DFT results

HSE predicts that AuCuRb₂S₂ (No. 12) has an avg. NN distance at the S site (2 neighbors) of 2.249 Å.